H-covered Ge(111) with one adatom bound to each topmost Ge, etch step (*Ge)GeHF2 + HCl(g) → *GeH + GeHClF2(g) (HCl breaking the last Ge-Ge back bond), 1.25 nm² slab model by transition-state theory on RPBE//r2SCAN+rVV10 (remark: r2SCAN+rVV10 missed its lab check on barriers) -> common logarithm of the rate in s⁻¹ per empty site for crossing the barrier from the gas at 1 Torr and 25 °C -26.6, common logarithm of the rate in s⁻¹ per empty site for crossing the barrier from the gas at 1 Torr and 250 °C -13.9, common logarithm of the rate in s⁻¹ per empty site for crossing the barrier from the gas at 1 Torr and 600 °C -6.9
H-terminated Si(001)-(2×1), band of the Si-B stretch of BH2 bonded to two Si (the lower in wavenumber of 2 such; one mode per cell) at the reacting site after the step BH3(g) + H* → BH2* + H2(g) (at a surface Si atom), A_cell = 2.4 nm² by rev-vdW-DF2 (remark: not checked against measurements; other bonds also changed, which the equation doesn't show; the product may have lower forms) -> IR intensity per cell with the field normal to the surface 0.7 km/mol
ruthenium cyclo[CCHCHCHCH] species on Al/Ru-terminated RuAl(110) by RPBE//rev-vdW-DF2 (remark: the same calculation in rev-vdW-DF2 missed its lab check; an adsorbate's ring lies on the surface, and has nearly left its metal) -> E_form (ref. Ru(s), CH4(g), H2(g)) 7.02 eV
a-In–Ga–Zn–O with cation ratio In:Ga:Zn = 10:1:1, O atom (bonded to 3 In and 1 Zn; 3.30 Å from the defect) at interstitial H (charge +1; as a hydroxyl; nearest metals Zn at 2.5 Å, In at 2.7 Å, In at 2.8 Å, In at 2.8 Å and In at 3.4 Å) by LAK on r2SCAN geometries (remark: such values missed their lab check; a learned potential made the glass) -> ¹⁷O quadrupole coupling constant (C_Q) 2.24 MHz
gaseous Ru(PhEt)(chd), name: (1,3-cyclohexadiene)(ethylbenzene)ruthenium by binary-encounter-Bethe (BEB) theory on G0W0 levels//ωB97X-D3(BJ) (remark: not checked against measurements) -> total electron-impact ionization cross section at the peak 45.2 Å², incident electron energy at maximum ionization cross section 70 eV
a-InZnO (In:Zn = 1:2), O atom (bonded to 2 In and 2 Zn; to 2 In and 1 Zn without the defect; 3.38 Å from the defect) at interstitial H (charge -1; as a hydroxyl; nearest metals Zn at 2.5 Å, Zn at 2.6 Å, Zn at 2.7 Å, Zn at 2.8 Å and Zn at 2.9 Å) by DFT-r2SCAN (remark: such values missed their lab check; a learned potential made the glass; it may ionize in a larger cell; metals trap two of the electrons, and in HSE06 such forms are almost never as stable as charge +1; includes a lasting rearrangement of the glass) -> ¹⁷O quadrupole coupling constant (C_Q) 1.94 MHz, quadrupolar asymmetry parameter ηQ 0.31
SiO2/4H-SiC(11-20) interface with one nearby Si atom replaced by C, 2.1 Å into the amorphous SiO2 from interface 2, at a site bonded to 4 O, Fermi level at the VBM of 4H-SiC, against graphite and Si by HISS (remark: one site in one model; not converged with the cell's size; not checked against measurements) -> ΔEf, charge state +2 5.54 eV
a single Zr adatom on Ir(100) by DFT-PBEsol (remark: the same calculation in r2SCAN+rVV10 missed its lab check on barriers) -> lowest hopping diffusion barrier 1.087 eV, adatom–surface atom exchange barrier, Eex 1.822 eV
gaseous VCl3(NHtBu), name: (tert-butylamido)trichlorovanadium by r2SCAN-D4//ωB97X-D3(BJ) (remark: not checked against measurements) -> vertical EA 2.08 eV, EA (adiabatic) 2.61 eV, vertical detachment energy of the anion 2.93 eV
α-cristobalite SiO2(101) with 4.9 Q³ silanols/nm², adsorbed product of the step O-H* + O-AlCl2* → (O)2AlCl* + HCl (earlier: AlCl3 monomer binds at O-H and loses Cl as HCl), adsorption density 0.61 nm⁻² by r2SCAN on r2SCAN+rVV10 geometries (remark: the product may have lower forms) -> ΔVL on adsorption with respect to the adsorbate-free substrate 0.18 eV
AlN (space group P63mc) doped with 1.3×10²¹ cm⁻³ Ge (2.78% of the Al sublattice), periodic neutral impurities, r2SCAN lattice of the undoped host, spin-orbit coupling neglected by HSE06 on r2SCAN geometries (remark: not checked against measurements) -> total magnetic moment per dopant 1 μB, Ge magnetic moment 0.25 μB, magnetic moment on the neighbours of Ge 0.44 μB
baddeleyite (zirconium(IV) oxide), barium incorporated on the zirconium sublattice (Ba_Zr), total magnetic moment 2 μB for q = +2 and 1 μB for q = +1 by DD-r2SCAN (remark: the same atoms are lower as another defect; from an extrapolated curve; such values missed their lab check) -> relaxation energy in charge state +2, from the equilibrium geometry of charge state +1 1.20 eV, SHR in charge state +2, from the geometry of charge state +1 32
loss of one N(CH3)2 ligand from Al(N(CH3)2)2Cl* to form Al(N(CH3)2)Cl* and N(CH3)2* on aluminum-terminated NiAl(100) by harmonic transition-state theory on optB88-vdW//rev-vdW-DF2 (remark: the same calculation in rev-vdW-DF2 missed its lab check on barriers) -> base-10 logarithm of the forward reaction rate constant in s⁻¹ at 200 °C 5.3, base-10 logarithm of the forward reaction rate constant in s⁻¹ at 300 °C 6.8, base-10 logarithm of the forward reaction rate constant in s⁻¹ at 400 °C 7.8, common logarithm of the rate constant of the back reaction in s⁻¹ per site, at 300 °C and unit coverages 6.7, log10 of the reactive sticking probability at 300 °C 0.0
Ir(acac)(CO)2(g) + HCl(g) → IrCl(CO)2(g) + Hacac(g), Hacac: acetylacetone (enol), acac: acetylacetonate by ωB97X-D3(BJ) -> reaction entropy ΔSr (298 K, 1 bar) 57.8 J/(mol K)
a free-standing (100) film of 8 cation layers cut from rock salt (Fm-3m) AlN, 2×2 cell, with 3 H2O taken up on each face per 32 Å² cell by LDA on r2SCAN+rVV10 geometries (remark: not checked against measurements; it may have no barrier to the lower form; only metastable) -> formation energy from bulk wurtzite (P63mc) and free H2O molecules at 0 K 2.4 meV per cation
aqueous-phase ligand exchange between [Pt(OH)4(H2O)2] and C3H4N2 yielding [Pt(C3H4N2)(OH)4(H2O)] + H2O, ligand, in any protonation state: pyrazole by PBE0-D3(BJ)/SMD//B3LYP-D4 with 12 explicit outer waters (remark: not checked against measurements, and ωB97M-V/SMD's mean absolute error on binding constants is 2.5 log units) -> log_10 K (25 °C) 8.3
H-containing amorphous SiBCN (8 at.% H, simulated as Si28B24N54C8H10), reaction B-N + CH3OH → B-OCH3 + H-N of one molecule with one B-N bond, on average for 3 bonds taken as representative by PBE0-D3(BJ) on r2SCAN+rVV10 geometries (remark: the same calculation in r2SCAN+rVV10 missed its lab check on reaction energies; the glass is a bond-switching model; this glass's gap and easiest reactions may be those of defects; many such bonds gave no path; at some sites the attacked bond doesn't fully break) -> overall reaction energy from the free gas molecule and guest-free glass to the product (negative if downhill) -0.09 eV
InGaZnO4 (space group P2/m), Ga on Zn's site next to a vacancy of Zn, with its cations ordered, net spin 1 μB at charge 0 and 0 μB at charge -1 by DD-r2SCAN (remark: one charge is never the lowest (negative U); from an extrapolated curve; such barriers missed their lab check, and real ones can be far lower) -> classical hole trapping barrier from configuration-coordinate potential energy curves, defect charge -1 before capture 0.06 eV
reaction Ru(Me-amd)2(CO)2* → Ru(Me-amd)2(CO)* + CO* on Ru(0001) precovered with 5.0 O per nm², 1.59 nm² cell, Me-amd: N,N'-dimethylacetamidinate by RPBE//rev-vdW-DF2 (remark: the clean surface was searched harder than the layer) -> TS energy shift, covered minus clean surface, gas-referenced 1.25 eV
theta-aluminum(III) oxide, silicon incorporated on the aluminum sublattice paired with nitrogen incorporated on the oxygen sublattice (Si_Al–N_O), charge +1, spin 1/2, on the Al site with 4 O at a mean 1.77 Å and the O site with 3 Al at a mean 1.79 Å, about C1 symmetry, nucleus: O with 1 Si at 1.64 Å and 2 Al at 1.97 to 1.98 Å, 2.69 Å from the atom with the most spin by r2SCAN on HSE06 geometries -> spin density integrated over the atom's Voronoi cell 0.022 electrons
H-saturated diamond(111) with a single H bonded to each surface C atom, ordered monolayer of the alkyne C20H38 (C-H* + R-C≡CH → C-CH=CHR*, R = octadecyl), grafting density 5.21 molecules/nm², 2 per simulation cell by rev-vdW-DF2 (remark: this kind of calculation missed its lab check) -> monolayer height, measured from the uncoated surface's highest atom to the molecules' highest atom with H omitted 23.5 Å
antipolar o-HfO2 (001) film (Pbca, freestanding, 6 cation layers thick), 10.0 × 5.2 × 5.0 Å cell setting, bare surfaces, 2 Hf replaced by La in the 2nd cation layer and 1 O removed from the slab per 52 Å² cell by r2SCAN on r2SCAN+rVV10 geometries (remark: the same calculation in r2SCAN+rVV10 missed its lab check; includes a lasting rearrangement of the host) -> segregation energy, E(La at site) − E(La at slab centre) -0.483 eV per La
h-BN (space group P63/mmc), B on N's site, net spin 0 μB at charge 0 and 1 μB at charge -1 by DD-r2SCAN (remark: such values missed their lab check) -> emission bandwidth at 0 K for electron capture by a center of charge 0 0.42 eV, emission linewidth at 0 K for hole capture by the -1 charge state 0.45 eV
an extra Fe atom in hydrogenated amorphous silicon carbonitride (SiCN:H) with 39% H, charge +2, Fermi level at mid-gap, mean over cells' lowest sites by PBEsol on r2SCAN geometries (remark: not checked against measurements; the glass is a bond-switching model; the glass settled further in some cells) -> dissolution energy relative to bulk Fe 4.35 eV, incorporation energy relative to an isolated Fe atom -1.30 eV